Compound & Space group & Theory & Remark & ΔH_mix relative to Na2CO3 (P63/mmc) and Ag2CO3 (P63/mmc) [meV atom⁻¹] \\
\hline
Na3AgC2O6 & P-6m2 & DFT (PBE) & doubtful: the cell and its end members may not have kept one structure & -11.08 \\